Trimethylaluminium adsorbed on a full inhibitor layer of acetic acid (bound by AcOH + OH* → C2H3O2* + H2O; 3.4 per nm²), less one molecule per cell, on amorphous SiO2 with 4.1 OH per nm² (1.45 nm² cell) was studied in r²SCAN+rVV10 (remark: not checked against measurements; one patch of a glass that a learned potential made; the slab has a lower form), where its energy of molecular adsorption, with negative values meaning bound equals -1.13 eV.
Within r²SCAN+rVV10, tricarbonyl(1,3-cyclohexadiene)ruthenium adsorbed on a full inhibitor layer of acetylacetone (enol) (bound by Hacac + NH2* → C5H7O2* + NH3; 3.4 per nm²), less one molecule per cell, on non-crystalline Si3N4 with 4.3 surface NH2 and 4.3 surface NH per square nanometer (1.16 nm² cell) (remark: not checked against measurements; one patch of a glass that a learned potential made; the slab has a lower form) is found to have an energy of molecular adsorption, with negative values meaning bound of -0.79 eV.
Within rev-vdW-DF2//r²SCAN+rVV10, dichlorobis(cyclopentadienyl)hafnium adsorbed on a full inhibitor layer of acetylacetone (enol) (bound by Hacac → C5H7O2* + ½ H2; 2.7 per nm²) on bare W(110) (1.48 nm² cell) (remark: not checked against measurements) is found to have an energy of molecular adsorption, with negative values meaning bound of -0.45 eV.
Hydridodimethylaluminium adsorbed on bare Cu(111) (0.88 nm² cell) was studied in r²SCAN+rVV10, where its energy of molecular adsorption, with negative values meaning bound equals -1.75 eV.
H2 adsorbed on OH-terminated a-TiO2 (4.1 groups/nm²) following O–H* + Ru(C5H4C2H5)2(g) → O–Ru(C5H4C2H5)* + C5H5C2H5(g) (1.46 nm² cell) was studied in r²SCAN+rVV10 (remark: not checked against measurements; includes a rearrangement of the surface; one patch of a glass that a learned potential made; the adsorbed molecule has a nearly broken bond), where its energy of molecular adsorption, with negative values meaning bound equals -0.34 eV.
Tetrakis(dimethylamido)titanium adsorbed on a full inhibitor layer of aniline (bound by aniline → C6H6N* + ½ H2; 1.9 per nm²), less one molecule per cell, on Ru(0001) (clean surface) (1.57 nm² cell) was studied in r²SCAN+rVV10 (remark: not checked against measurements), where its energy of molecular adsorption, with negative values meaning bound equals -2.81 eV.
Within rev-vdW-DF2//r²SCAN+rVV10, MoO2Cl2 adsorbed on a full inhibitor layer of pyrrole (bound by pyrrole + OH* → C4H4N* + H2O; 2.7 per nm²), less one molecule per cell, on a-Al2O3 with an OH site density of 7.2 sites/nm² (1.11 nm² cell) (remark: not checked against measurements; one patch of a glass that a learned potential made; the slab has a lower form) is found to have an energy of molecular adsorption, with negative values meaning bound of -1.08 eV.
Within r²SCAN+rVV10, bis(tert-butylimido)bis(dimethylamido)molybdenum adsorbed on a full inhibitor layer of butylphosphonic acid (bound by BuPO3H2 → PC4H10O3* + ½ H2; 5.9 per nm²) on bare Mo(110) (1.54 nm² cell) (remark: not checked against measurements) is found to have an energy of molecular adsorption, with negative values meaning bound of -0.62 eV.
(dimethylamino)trimethylsilane adsorbed on aminated monoclinic HfO2(001) with 3.8 × 10¹⁴ cm⁻² bridging NH2 and 3.8 × 10¹⁴ cm⁻² bridging OH (1.06 nm² cell) was studied in rev-vdW-DF2//r²SCAN+rVV10 (remark: not checked against measurements; the slab has a lower form), where its energy of molecular adsorption, with negative values meaning bound equals -0.60 eV.
Within r²SCAN+rVV10, bis(cyclopentadienyl)ruthenium adsorbed on (0001) face of 4H-SiC with a single hydrogen atom on every outermost silicon (0.98 nm² cell) (remark: not checked against measurements; on the hexagonally stacked one of this polytype's two terraces) is found to have an energy of molecular adsorption, with negative values meaning bound of -0.40 eV.
Within optB88-vdW//r²SCAN+rVV10, tricarbonyl(trimethylenemethane)ruthenium adsorbed on a full inhibitor layer of hexafluoroacetylacetone (enol) (bound by Hhfac → C5HO2F6* + ½ H2; 2.8 per nm²) on bare TiN(100) slab (1.78 nm² cell) (remark: not checked against measurements; its electronic state is in doubt) is found to have an energy of molecular adsorption, with negative values meaning bound of -0.56 eV.